Computed values

## CoAl (Pm-3m), interstitial Br, most stable site, Br next to 4 Co and 2 Al
r²SCAN results
remark: run without spin, though r2SCAN would give the crystal moments
shortest Br-Co interatomic distance: 2.09 Å
shortest Br-Al interatomic distance: 2.15 Å
separation of the bromine atom from the closest ideal Br-neighboring aluminum lattice site: 1.51 Å